| Crystal | Case | Functional | Remark | Result |
|---|---|---|---|---|
| gaseous Al2Cl6 | name: aluminium trichloride dimer | r²SCAN-D4//ωB97X-D3(BJ) | - | adiabatic ionization energy (AIE) 10.66 eV |
| gaseous BMe2(NHtBu) | name: (tert-butylamino)dimethylborane | r²SCAN-D4//ωB97X-D3(BJ) | not checked against measurements | adiabatic ionization energy (AIE) 8.26 eV |
| gaseous WCl5(NHMe) | name: pentachloro(methylamido)tungsten | PBE0-D3(BJ)//ωB97X-D3(BJ) | not checked against measurements; the ion is at best metastable | adiabatic ionization energy (AIE) 8.80 eV |
| gaseous InCl2(OEt) | name: dichloro(ethoxo)indium | CCSD(T)//ωB97X-D3(BJ) | not checked against measurements; the ion is at best metastable | adiabatic ionization energy (AIE) 9.56 eV |
| gaseous LaBr2 | name: lanthanum dibromide | PBE0-D3(BJ)//ωB97X-D3(BJ) | not checked against measurements | adiabatic ionization energy (AIE) 5.94 eV; vertical electron affinity 1.13 eV; adiabatic electron affinity 1.21 eV; E(neutral) − E(anion) at the anion's equilibrium geometry 1.29 eV |
| gaseous PMe2(iPr) | name: isopropyldimethylphosphine | r²SCAN-D4//ωB97X-D3(BJ) | not checked against measurements | adiabatic ionization energy (AIE) 7.35 eV |
| gaseous SbCl2(OEt) | name: dichloro(ethoxo)antimony | r²SCAN-D4//ωB97X-D3(BJ) | not checked against measurements; the ion is at best metastable | adiabatic ionization energy (AIE) 9.40 eV |
| gaseous Ge(SiH3)4 | name: tetrakis(silyl)germane | r²SCAN-D4//ωB97X-D3(BJ) | not checked against measurements | adiabatic ionization energy (AIE) 8.53 eV; adiabatic electron affinity 0.42 eV; E(neutral) − E(anion) at the anion's equilibrium geometry 1.67 eV |
| gaseous GeH4 | name: germane | B2GP-PLYP-D3(BJ)//ωB97X-D3(BJ) | not checked against measurements | first adiabatic ionization energy (cation relaxes to a rearranged structure) 10.23 eV |
| gaseous Mo(CO)3(CNMe) | name: tricarbonyl(methyl isocyanide)molybdenum | ωB97M-V//ωB97X-D3(BJ) | not checked against measurements; far from the other functionals | adiabatic ionization energy (AIE) 6.89 eV |
| gaseous Ge(CH2SiMe3)Cl2 | name: dichloro(trimethylsilylmethyl)germanium | ωB97M-V//ωB97X-D3(BJ) | not checked against measurements | adiabatic ionization energy (AIE) 7.14 eV |
| gaseous B2H6 | name: diborane | r²SCAN-D4//ωB97X-D3(BJ) | - | adiabatic ionization energy (AIE) 10.75 eV |
| gaseous SnCl3(NMe3) | name: trichloro(trimethylamine)tin | ωB97M-V//ωB97X-D3(BJ) | not checked against measurements | adiabatic ionization energy (AIE) 6.51 eV |
| gaseous GaCl3(C2H4) | name: trichloro(ethylene)gallium | r²SCAN-D4//ωB97X-D3(BJ) | not checked against measurements; DFT may falsely share the charge between the ion's pieces | AIE (cation is a loosely bound fragment complex) 9.69 eV |
| gaseous RhFCl | name: chlorofluororhodium | ωB97M-V//ωB97X-D3(BJ) | not checked against measurements; a ground state's spin is unsure | adiabatic ionization energy (AIE) 10.59 eV |
| gaseous MoCp(CO)2 | name: dicarbonyl(cyclopentadienyl)molybdenum | ωB97M-V//ωB97X-D3(BJ) | a ground state's spin is unsure | adiabatic ionization energy (AIE) 6.78 eV |
| gaseous AlMe2(NSi2H6) | name: (disilylamido)dimethylaluminium | r²SCAN-D4//ωB97X-D3(BJ) | not checked against measurements | adiabatic ionization energy (AIE) 8.51 eV; adiabatic electron affinity 0.41 eV; E(neutral) − E(anion) at the anion's equilibrium geometry 1.33 eV |
| gaseous Al(iBu)2 | name: diisobutylaluminium | CCSD(T)//ωB97X-D3(BJ) | - | adiabatic ionization energy (AIE) 5.66 eV |
| gaseous SF4Cl | name: chlorotetrafluorosulfur | PBE0-D3(BJ)//ωB97X-D3(BJ) | - | adiabatic ionization energy (AIE) 9.41 eV |
| gaseous Co(CO)2(NO) | name: dicarbonyl(nitrosyl)cobalt | ωB97M-V//ωB97X-D3(BJ) | not checked against measurements; unsure, as CCSD(T) disagrees; spin-contaminated | adiabatic ionization energy (AIE) 7.26 eV; E(neutral) − E(anion) at the anion's equilibrium geometry 1.97 eV |
| gaseous CF3CCHC(O)CF3 | - | ωB97M-V//ωB97X-D3(BJ) | not checked against measurements | first adiabatic ionization energy (cation relaxes to a rearranged structure) 8.35 eV |
| gaseous Se(iPr)2 | name: diisopropylselenium | ωB97M-V//ωB97X-D3(BJ) | not checked against measurements | adiabatic ionization energy (AIE) 7.84 eV |
| gaseous SiClI2 | name: chlorodiiodosilyl radical | CCSD(T)//ωB97X-D3(BJ) | - | adiabatic ionization energy (AIE) 7.36 eV |
| gaseous ScCl(SMe) | name: chloro(methanethiolato)scandium | ωB97M-V//ωB97X-D3(BJ) | not checked against measurements | adiabatic ionization energy (AIE) 6.51 eV |
| gaseous Ga(tBu)3 | name: tris(tert-butyl)gallium | PBE0-D3(BJ)//ωB97X-D3(BJ) | not checked against measurements | adiabatic ionization energy (AIE) 7.03 eV; adiabatic electron affinity 0.32 eV; E(neutral) − E(anion) at the anion's equilibrium geometry 0.94 eV |
| gaseous SeH(tBu) | name: (tert-butyl)hydridoselenium | ωB97M-V//ωB97X-D3(BJ) | not checked against measurements | adiabatic ionization energy (AIE) 8.49 eV |
| gaseous Ga(NH2) | name: amidogallium | ωB97M-V//ωB97X-D3(BJ) | not checked against measurements | adiabatic ionization energy (AIE) 8.50 eV |
| gaseous GaCl3(AsH3) | name: (arsine)trichlorogallium | B2GP-PLYP-D3(BJ)//ωB97X-D3(BJ) | not checked against measurements; DFT may falsely share the charge between the ion's pieces | AIE (cation is a loosely bound fragment complex) 9.65 eV |
| gaseous Pt(CO)2(OH2) | name: aquadicarbonylplatinum | CCSD(T)//ωB97X-D3(BJ) | not checked against measurements; a structure keeps a stray imaginary mode | adiabatic ionization energy (AIE) 7.93 eV |
| gaseous CrO2Me2 | name: dimethyldioxochromium | B2GP-PLYP-D3(BJ)//ωB97X-D3(BJ) | not checked against measurements; the double hybrid and the other functionals disagree; spin-contaminated | first adiabatic ionization energy (cation relaxes to a rearranged structure) 10.27 eV; E(neutral) − E(anion) at the anion's equilibrium geometry 1.96 eV |
| gaseous WF5(OEt) | name: ethoxopentafluorotungsten | PBE0-D3(BJ)//ωB97X-D3(BJ) | not checked against measurements; the ion is at best metastable | adiabatic ionization energy (AIE) 10.70 eV |
| gaseous ZnMe(NMe2) | name: (dimethylamido)(methyl)zinc | CCSD(T)//ωB97X-D3(BJ) | not checked against measurements; a structure keeps a stray imaginary mode | adiabatic ionization energy (AIE) 7.44 eV |